First-principles data

## Ba6ZrS8 (Fm-3m)
r²SCAN results
theoretical band gap E_g: 2.6 eV

## full-Heusler Co2FeAl, +0.75% uniaxial strain along [111]
PBEsol results
lowest zone-center optical phonon frequency (negative if imaginary): 241.7 cm^-1

## lead monotelluride (P63/mmc), +1.6% uniaxial strain along [11-20], other dimensions held
WC results
theoretical band gap E_g: 0.0 eV
measured: unstrained PbTe (cubic): band gap = 0.32 eV (300 K, direct)

## CsMg4P2As (P4/mmm)
PBEsol results
remark: without LO-TO splitting
highest optical phonon frequency at Γ: 345 cm^-1